First-principles data

1. Zn3Cd2HgS6 [#1]: PBE+D3(BJ) (remark: doubtful: it includes the strain energy of another functional's geometry) energy of mixing ΔE_mix (reference states: ZnHgS2 and ZnCdS2, both in space group Cm) 0.528 meV/atom